DFT results

trigonal ordered Ge0.5Si2Sn0.5C2 (space group P3m1) / r²SCAN+rVV10 / density of states within about 0.4 eV of the Fermi energy: 0.106 states/eV per atom
monoclinic La2SiO5 (space group P2_1/c), Ge-for-Si substitution (Ge_Si), 1 in every 4 substituted / PBEsol / unit-cell edge length a: 9.335 Å / lattice constant b: 7.511 Å / unit-cell parameter c: 6.990 Å / doped-site bond distance d_avg, averaged over the 4 nearest neighbours: 1.758 Å / change in cell volume per atom: 0.945 %
In4GaP5 (space group Imm2), (100) surface, 6.1 Å film / HSE06@PBE / valence band maximum below the vacuum level: 5.64 eV
PtSeTe (space group Cm), (010) surface, 7.8 Å film / r2SCAN / density of states within about 0.2 eV of the Fermi energy: 0.512 states/eV per atom
trigonal Zn2PI (space group P3m1), (11-20) surface plane, 6.1 Å thick / PBEsol / valence band maximum below the vacuum level: 5.59 eV
rhombohedral In2CTe (space group R3m), (11-20) surface plane, 3.9 Å thick / PBEsol / mean NN distance: 2.288 Å / slab thickness between the outermost nuclei: 2.655 Å / min. internuclear distance: 2.107 Å
Mg6CuSb (space group Amm2), In substituting for Mg (next to 10 Mg and 2 Sb), 2.08% In / r²SCAN+rVV10 / density of states within about 0.4 eV of the Fermi energy: 0.329 states/eV per atom
trigonal LuLaO3 (space group P3m1) / PBE / lowest optical phonon frequency at Γ (imaginary shown as negative): 93.94 cm-1 / average ε_∞: 4.500